{"compound": "Ge(110) with H termination away from the reaction site", "system": "reaction SnCl3* + H* → SnCl2* + HCl(g) (elimination from an adsorbed fragment; the group's Cl leaves with the other site's H) at two bonded surface atoms (Ge-SnCl3 and Ge-H), in-plane supercell area 1.36 nm²", "method": "rev-vdW-DF2//r2SCAN+rVV10", "remark": "not checked against measurements; no saddle was found; the path's product lies well above the lowest", "activation barrier [eV]": 1.53}
{"compound": "m-phase ZrO2 (P21/c) containing yttrium at 6.25% and vanadium at 6.25% of all cations", "system": "zero stress, one Zr28Y2V2O64 special quasirandom structure (SQS)", "method": "HSE06 on r2SCAN+rVV10 geometries", "remark": "not checked against measurements", "highest filled level relative to the polar Pca21 phase's (aligned at the anions) [eV]": 0.03, "lowest empty level relative to the polar Pca21 phase's (aligned at the anions) [eV]": -0.04}
{"compound": "Ge-doped InGaZnO4 (R3m, 4% of Ga sites, 4.9×10²⁰ cm⁻³)", "system": "crystalline, Ga and Zn in distinct layers, ordered neutral dopants, lattice constants fixed at pristine r2SCAN values, SOC neglected", "method": "LAK on r2SCAN geometries", "remark": "the same calculation in HSE06 missed its lab check", "optical effective mass along c (undoped host with as many electrons in rigid bands) [m_e]": 0.361, "optical effective mass perpendicular to c (undoped host with as many electrons in rigid bands) [m_e]": 0.358}
{"compound": "amorphous In-Ga-Zn oxide (In:Ga:Zn = 3:2:1)", "system": "O atom (bonded to 3 In and 1 Ga; 3.31 Å from the defect) at an O vacancy (charge +2; the missing O was bonded to 1 Ga and 3 Zn; nearest metals Zn at 2.4 Å, Zn at 2.5 Å, Zn at 2.6 Å, Ga at 2.7 Å and In at 3.1 Å)", "method": "r2SCAN", "remark": "not checked against measurements; a learned potential made the glass; without the cell's charged background, about 0.2 eV higher per unit of positive charge; with the core hole its sign may differ", "initial-state O 1s binding-energy shift (relative to its element's mean in the defect-free film) [eV]": 0.20, "initial-state O 1s binding-energy shift (relative to the same atom without the defect) [eV]": -0.10}
{"compound": "free-standing (010) slab of polar orthorhombic (Pca21) HfO2 with 6 cation layers", "system": "polar axis c, 2×1 cell, bare, doped with 2 Al for Hf and 1 O vacancy per 53 Å² cell, dopants in the second cation layer at the face with the higher vacuum level before doping", "method": "PBEsol on r2SCAN+rVV10 geometries", "remark": "the same calculation in r2SCAN+rVV10 missed its lab check; the doped film is only metastable with the dopants in the middle", "segregation energy from the film's middle (negative if favorable) [eV per Al]": -0.093}
{"compound": "gaseous InO2", "system": "name: indium dioxide", "method": "binary-encounter-Bethe (BEB) theory on G0W0 levels//ωB97X-D3(BJ)", "remark": "not checked against measurements", "total electron-impact ionization cross section at 10 eV [Å²]": 0.00592, "total electron-impact ionization cross section at 12 eV [Å²]": 0.397, "total electron-impact ionization cross section at 15 eV [Å²]": 1.25, "total electron-impact ionization cross section at 20 eV [Å²]": 2.72, "total electron-impact ionization cross section at 30 eV [Å²]": 4.72, "total electron-impact ionization cross section at 50 eV [Å²]": 6.87}
{"compound": "amorphous In-Ga-Zn oxide (In:Ga:Zn = 1:4:1)", "system": "Ga atom (bonded to 5 O; to 4 O without the defect; 2.92 Å from the defect) at an O vacancy (charge +2; the missing O was bonded to 3 Ga; nearest metals Ga at 2.4 Å, Ga at 2.7 Å, Ga at 2.9 Å, Ga at 3.3 Å and Ga at 3.5 Å)", "method": "HSE06 on r2SCAN geometries", "remark": "such values missed their lab check; a learned potential made the glass", "quadrupole coupling C_Q of ⁷¹Ga [MHz]": -33.6}
{"compound": "atomic Cl adsorbed on Si-terminated Mo3Si(110) precovered with 8.9 Cl per nm²", "system": "1.35 nm² cell", "method": "rev-vdW-DF2", "remark": "the layer rearranges into a higher form than its reference, and a lower one may exist", "shortest bond from adsorbate Cl to surface Mo [Å]": 2.33}